First-principles data

Crystal  Symmetry  Case  Theory  Remark  Result
MnAgZnIn  P4mm  -2.25% uniaxial strain along [110], other dimensions held  r2SCAN  -  mean Fermi velocity 6.135 10⁵ m/s; largest spin moment on one atom 3.714 μB; energy relative to the unstrained cell 4.069 meV/atom; uniaxial stress, positive in tension -3.653 GPa
KTlCu₄Nb₂S₈  Pm  -  vdW-DF3-opt2  -  computed smallest direct gap 1.553 eV
SnPtO4  P2/m  -  LAK  -  electron effective mass 0.44 m_e
CuAt  F4̄3m  -  PBEsol  -  formation energy -0.09 eV/atom
ordered Na₀.₅Li₀.₅AuF₄  C2/m  +1.2% biaxial strain in the (001) plane  r2SCAN  -  energy relative to the unstrained cell 0.940 meV/atom; mean in-plane stress, positive in tension 0.848 GPa
Na₃BiSe₄  I4̄2m  -  WC  -  computed band gap 0.83 eV
Hf2ZrTaN4  Pmm2  -  LDA  -  computed band gap 0.00 eV
RbCsZn2P2  P-3m1  -  PBEsol  -  elastic constant C13 9.95 GPa; elastic constant C33 60.88 GPa; elastic constant C44 16.79 GPa; Poisson's ratio (Hill average) 0.221; longitudinal speed of sound in a polycrystal 4.169 km/s; transverse speed of sound in a polycrystal 2.495 km/s
wurtzite BeS  -  +0.75% biaxial strain in the (11-20) plane  LDA  -  volume 14.0 Å³/atom
WTa₂Pt  P4/mmm  on the lattice of WMo2Pt  PET-OMAD-S (machine-learned potential)  -  elastic constant C44 154.5 GPa; Poisson's ratio (Hill average) 0.426
CoPdNi₂  P4/mmm  -  HSE06  doubtful: it relaxed to a cell whose proportions differ from the given one's by over 8%  bulk modulus 147 GPa
ordered Cd₀.₂Zn₀.₈Te  R3m  -  TPSS  -  electron effective mass 0.09 m_e
FePt₂Ni  P4/mmm  -  HSE06  -  volume 13.8 Å³/atom
Ni₅Al₃  Cmmm  +2% biaxial strain in the (100) plane  LDA (VWN)  -  density of states within about 0.2 eV of the Fermi level 0.525 states/eV per atom
As₂STeSe  P2/m  on the lattice of Sb2STeSe  r2SCAN+rVV10  -  mean distance to the nearest neighbour 2.709 Å; mean distance from the As site to its 6 nearest neighbours 2.791 Å
PdAg₃  I4/mmm  -  EAM (force field)  -  lowest optical phonon at the zone centre (negative if imaginary) 117.8 cm⁻¹
ZrSc7Sb4  I-42m  -  PET-OMat-S (machine-learned potential)  without LO-TO splitting  highest zone-center phonon 270 cm-1
Ca₂HfNbSb₄  P2/m  -  PBEsol  -  lowest optical phonon at the zone centre (negative if imaginary) 36.88 cm⁻¹
TaRu₅  P6̄2m  -  PET-OMAD-S (machine-learned potential)  without LO-TO splitting  highest zone-center phonon 223 cm-1
CdSnPAs  R3m  -  r2SCAN-L  -  volume 27.4 Å³/atom
CuPbSb  P2₁3  -  r2SCAN  -  formation energy 0.12 eV/atom
SnC2N2Se2  P-1  on the lattice of SnC2N2S2  r2SCAN+rVV10  -  lowest optical phonon at the zone centre (negative if imaginary) 41.39 cm⁻¹
Mg₂NiAu₃  R3̄m  -  revTPSS  -  density of states within about 0.2 eV of the Fermi level 0.520 states/eV per atom
Pd₂Co₃In₃  P6̄2m  -  PBEsol  without LO-TO splitting  highest zone-center phonon 291 cm-1
LaNbGe  P4/nmm  -  optB86b-vdW  -  density of states within about 0.2 eV of the Fermi level 0.831 states/eV per atom
SrPt2Ag3  P6/mmm  -  HSE06  -  density of states within about 0.2 eV of the Fermi level 0.217 states/eV per atom
BeHg₃TeS₃  R3m  -  PBEsol  -  computed band gap 0.37 eV
Mg2CdS2Se  Cmc21  -  r2SCAN  -  electron effective mass 0.24 m_e
ordered In₀.₅GaAl₀.₅NAs  Pm  on the lattice of InGa2AlN2P2  HISS  -  computed band gap 0.00 eV
YScCd  I4mm  -  HSEsol  -  lowest optical phonon at the zone centre (negative if imaginary) 117.1 cm⁻¹
TaZr₂Si₃C₆  P3m1  -  vdW-DF2  doubtful: the average over energy may be far from the value at the Fermi level itself, and can even change the other way  density of states within about 0.4 eV of the Fermi level 0.226 states/eV per atom
Cs₂HfF₆  P3̄m1  -  PET-MAD-S 1.6 (machine-learned potential)  -  formation energy -3.74 eV/atom